Calculated properties

## an extra Ni atom in amorphous As2Se3, mean over cells' lowest sites
HSE06 on r2SCAN geometries results
remark: not checked against measurements; a learned potential made the glass; the guest binds to a flaw of the glass in some cells; this method may prefer other sites
(+2/+1) charge transition level above the VBM: 0.19 eV